DFT results

LiMgN, slab model of the (101) surface, ~12 Å thick, outermost Li replaced by Cu by GGA-PBEsol => mean nearest-neighbour distance 1.991 angstrom, geometric thickness (center to center of the outermost atoms) 10.43 angstrom, substituent–host nearest-neighbor distance in the film 1.838 angstrom
rutile-type SiO$_2$(001) slab, film 5.3 angstroms in thickness by r²SCAN => mean nearest-neighbour distance 1.666 angstrom, height difference between the highest and lowest nuclei in the film 5.542 angstrom, smallest interatomic separation 1.666 angstrom
3R-MoTe$_2$ (R3m), two-dimensional structure, 4 layers thick by rev-vdW-DF2 => mean nearest-neighbour distance 2.738 angstrom, geometric thickness (center to center of the outermost atoms) 24.87 angstrom, mean interlayer d-spacing 7.081 angstrom
Ta$_2$MoCo$_9$(0001) slab (R$\bar{3}$m), film 18.4 angstroms in thickness by GGA-PBEsol => mean nearest-neighbour distance 2.449 angstrom, height difference between the highest and lowest nuclei in the film 16.34 angstrom, smallest interatomic separation 2.404 angstrom
Hf2SSe3 (P-3m1), sheet, 2 layers by r2SCAN+D3(BJ) => mean nearest-neighbour distance 2.610 angstrom, geometric thickness (center to center of the outermost atoms) 9.324 angstrom, mean interlayer d-spacing 6.170 angstrom
HfZrO4 (P21), (100) surface, 10.1 Å film by GGA-PBEsol => mean nearest-neighbour distance 2.052 angstrom, height difference between the highest and lowest nuclei in the film 9.263 angstrom, smallest interatomic separation 1.946 angstrom
TiNbO4 (Pnc2), (010) surface, 7.0 Å film by GGA-PBEsol => mean nearest-neighbour distance 1.861 angstrom, height difference between the highest and lowest nuclei in the film 6.778 angstrom, smallest interatomic separation 1.804 angstrom
AgCoO$_2$(11$\bar{2}$0) slab (R$\bar{3}$m), film 5.7 angstroms in thickness by GGA-PBEsol => mean nearest-neighbour distance 1.891 angstrom, height difference between the highest and lowest nuclei in the film 4.189 angstrom, smallest interatomic separation 1.815 angstrom
SnMgO$_2$(100) slab (P4/nmm), film 6.2 angstroms in thickness by GGA-PBE => mean nearest-neighbour distance 2.022 angstrom, height difference between the highest and lowest nuclei in the film 5.580 angstrom, smallest interatomic separation 1.882 angstrom
BeZn$_3$S$_3$Se(11$\bar{2}$0) slab (P3m1), film 5.6 angstroms in thickness by GGA-PBEsol => mean nearest-neighbour distance 2.208 angstrom, height difference between the highest and lowest nuclei in the film 4.279 angstrom, smallest interatomic separation 2.041 angstrom
K$_2$Ge$_2$CS(11$\bar{2}$0) slab (P3m1), film 7.0 angstroms in thickness by GGA-PBE => mean nearest-neighbour distance 2.436 angstrom, height difference between the highest and lowest nuclei in the film 8.628 angstrom, smallest interatomic separation 1.907 angstrom
Co2NiSi6 (Immm), (100) surface, 5.7 Å film by GGA-PBEsol => mean nearest-neighbour distance 2.286 angstrom, height difference between the highest and lowest nuclei in the film 3.762 angstrom, smallest interatomic separation 2.274 angstrom
Ti(001) slab (Fm$\bar{3}$m), film 10.3 angstroms in thickness by GGA-PBE => mean nearest-neighbour distance 2.802 angstrom, height difference between the highest and lowest nuclei in the film 7.981 angstrom, smallest interatomic separation 2.777 angstrom
VGe$_2$As (R3m), two-dimensional structure, 3 layers thick by rev-vdW-DF2 => mean nearest-neighbour distance 2.505 angstrom, geometric thickness (center to center of the outermost atoms) 17.68 angstrom, mean interlayer d-spacing 6.709 angstrom
BaNiS$_2$(100) slab (P4/nmm), film 8.7 angstroms in thickness by GGA-PBEsol => mean nearest-neighbour distance 2.427 angstrom, height difference between the highest and lowest nuclei in the film 6.667 angstrom, smallest interatomic separation 2.182 angstrom
MgO(110) slab, film 7.5 angstroms in thickness by GGA-PBE => mean nearest-neighbour distance 2.052 angstrom, height difference between the highest and lowest nuclei in the film 5.918 angstrom, smallest interatomic separation 2.022 angstrom